{"compound": "the gas-phase dissociative ionization e⁻ + SeOBr2 → SeOBr⁺ + Br + 2 e⁻", "method": "B2GP-PLYP-D3(BJ)//ωB97X-D3(BJ)", "remark": "not checked against measurements", "thermochemical threshold energy at 0 K [eV]": 10.92}
{"compound": "electron-impact fragmentation of CoH₂Cl gas into a rearranged CoH₂⁺ cation and the atomic anion Cl⁻", "method": "r2SCAN-D4//ωB97X-D3(BJ)", "remark": "not checked against measurements; a ground state's spin is unsure; a species has a lower, rearranged form", "thermochemical threshold energy at 0 K [eV]": 6.82}
{"compound": "gas-phase dissociative ionization e⁻ + LuMe → Lu⁺ + CH3 + 2 e⁻", "method": "CCSD(T)//ωB97X-D3(BJ)", "remark": "not checked against measurements", "thermochemical threshold energy at 0 K [eV]": 8.36}
{"compound": "Br atom elimination from AsOBr upon gas-phase electron capture to leave the AsO⁻ anion", "method": "r2SCAN-D4//ωB97X-D3(BJ)", "remark": "not checked against measurements", "thermochemical threshold energy at 0 K [eV]": 1.54}